(101)-oriented alpha-cristobalite SiO₂ with a silanol number of 4.9 OH/nm2 (all single silanols), reaction O-SnMe3* + H2O → O-SnMe2(OH)* + CH4 (co-reactant's ligand exchange; following O-H* + SnMe4 → O-SnMe3* + CH4; the grafted Sn is bonded to one O of the surface), 1.63 nm² cell; transition-state theory on r2SCAN+rVV10 (remark: this method missed its lab check on barriers); log10 reaction rate (s⁻¹ per free site, from the gas, 1 Torr, 100 °C): -7.6; log10 reaction rate (s⁻¹ per free site, from the gas, 1 Torr, 200 °C): -5.5; log10 reaction rate (s⁻¹ per free site, from the gas, 1 Torr, 300 °C): -4.2; log10 reaction rate (s⁻¹ per free site, from the gas, 1 Torr, 400 °C): -3.2; log10 of the first-order rate constant in s⁻¹ for barrier crossing from the adsorbed state at 100 °C: -5.9; log10 of the first-order rate constant in s⁻¹ for barrier crossing from the adsorbed state at 200 °C: -1.9
Ge(100)-(2×1) with OH-Ge-Ge-H dimers, all oriented the same way along the row, reaction O-H* + SiH2Cl2 → O-SiH2Cl* + HCl (first ligand exchange), 1.28 nm² cell; transition-state theory on r2SCAN+rVV10 (remark: this method missed its lab check on barriers); base-10 logarithm of the per-site rate (s⁻¹, per free site) of barrier crossing from the gas at 1 Torr and 100 °C: 3.8; base-10 logarithm of the per-site rate (s⁻¹, per free site) of barrier crossing from the gas at 1 Torr and 200 °C: 3.1; base-10 logarithm of the per-site rate (s⁻¹, per free site) of barrier crossing from the gas at 1 Torr and 300 °C: 2.7; base-10 logarithm of the per-site rate (s⁻¹, per free site) of barrier crossing from the gas at 1 Torr and 400 °C: 2.4; log₁₀ of the first-order rate constant for reaction from the adsorbed state, in s⁻¹, at 100 °C: 9.6; log₁₀ of the first-order rate constant for reaction from the adsorbed state, in s⁻¹, at 200 °C: 10.2